Simulation summary

## Ca₂AgSn (P4/mmm)
PBEsol results
resistivity times mean free path, ρλ (in the basal plane): 11.33 10⁻¹⁶ Ω m²
resistivity times mean free path, ρλ (along c): 34.05 10⁻¹⁶ Ω m²
Poisson's ratio (Hill average): 0.264
longitudinal speed of sound in a polycrystal: 3.892 km/s
transverse speed of sound in a polycrystal: 2.204 km/s
elastic Debye temperature: 247.8 K

## PtCuAgSb (F4̄3m)
SevenNet-0 (machine-learned potential) results
remark: doubtful: the cell is unstable against strain in DFT
elastic constant C11: 104.6 GPa
elastic constant C12: 125.1 GPa
elastic constant C44: 17.50 GPa